First-principles data

With DFT-r2SCAN, we obtain for Cu2ZnSiTe2S2 in No. 42 a net magnetic moment μ of 0.0 Bohr magnetons per atom.
With DFT-r2SCAN, we obtain for SrSn4O9 in P321 a net magnetic moment μ of 0.0 Bohr magnetons per atom.
Calculations on YPtGa3 in No. 107 with DFT-r2SCAN yield a net magnetic moment μ of 0.0 Bohr magnetons per atom.
With DFT-HSE06, we obtain for double perovskite LiLa2TaO6 a net magnetic moment μ of 0.0 Bohr magnetons per atom.
Calculations on Zn(IO3)2·2H2O in No. 2 with r²SCAN+rVV10 yield a net magnetic moment μ of 0.0 Bohr magnetons per atom.
With rev-vdW-DF2, we obtain for tsumoite (bismuth monotelluride) a net magnetic moment μ of 0.0 Bohr magnetons per atom.
Calculations on Ca8La8Fe8Sn7RuO48 in P1 with HSEsol (remark: the magnetic order is undecided) yield a net magnetic moment μ of 0.0 Bohr magnetons per atom.
With DFT-r2SCAN, we obtain for NaAsS2 in No. 148 a net magnetic moment μ of 0.0 Bohr magnetons per atom.